Simulation summary

1. alpha-cristobalite SiO2 (101) surface carrying 4.9 × 10¹⁴ single silanols/cm², band of the antisymmetric Si-O stretch of O bonded to two Si (one mode per cell) at the reacting site after the step O-H* + Si(nPr)(OMe)3 → O-Si(nPr)(OMe)2* + MeOH, cell covering 1.6 square nanometres: PBEsol (remark: the product may have lower forms) mean length of the stretching bonds 1.625 Å
2. AlTi [#123], freestanding nanowire (growth direction [001], diameter 0.95 nm), indices of the four-atom cell, 18 atoms per repeat, as Al9Ti9, in a competing spin state with moments of up to 1.05 μB that sum to 3.91 μB: RPBE on rescaled r2SCAN geometries (remark: not checked against measurements; another spin state competes) ballistic conductance per cross-sectional area (300 K, current along the wire) 0.371 ×10¹⁵ S/m²